## FrNa2AsS4 (space group I-42m)
r2SCAN meta-GGA results
CBM effective mass: 0.90 mₑ

## ZrBrCl (space group R3m, No. 160), atomically thin sheet, 2 monolayers
r2SCAN+D3(BJ) results
CBM effective mass: 0.87 mₑ

## Mo2S3Te (space group C2/m), sheet, 2 layers
r2SCAN+D3(BJ) results
remark: doubtful
CBM effective mass: 0.65 mₑ

## In₂Al₃PAs₄ (space group Cm, No. 8)
DFT (PBEsol) results
CBM effective mass: 0.08 mₑ